First-principles data

CaGa6 (P4/mmm, #123) was studied in PBEsol, where its N(E) within ~0.2 eV of E_F equals 0.297 states/eV per atom.
Ga2AlAsSb2 (P3m1, #156) was studied in LDA, where its N(E) within ~0.2 eV of E_F equals 0.038 states/eV per atom.
Within r2SCAN, Pt7Mg (Fm-3m, #225) (remark: doubtful) is found to have a N(E) within ~0.2 eV of E_F of 0.998 states/eV per atom.
Within WC, Hf3Al2B4 (R32, #155) (under uniaxial strain of +1.6% in the [1-100] direction) is found to have a N(E) within ~0.2 eV of E_F of 0.131 states/eV per atom.